First-principles data

| Compound | Symmetry | Case | Method | Volume [Å³ per atom] |
|---|---|---|---|---|
| WReO$_{6}$ | Pmma | +1% [100] uniaxial strain | PET-OMAD-S (machine-learned potential) | 13.5 |
| Sn$_{4}$ZnS$_{5}$ | I4/mmm | - | PET-OMAD-S (machine-learned potential) | 22.8 |
| YSc$_{2}$N$_{3}$ | P$\bar{3}$m1 | - | PET-MAD-S 1.6 (machine-learned potential) | 12.4 |
| NiAg$_{3}$In$_{8}$ | C2 | -0.5% [001] uniaxial strain | PET-OMat-S (machine-learned potential) | 22.1 |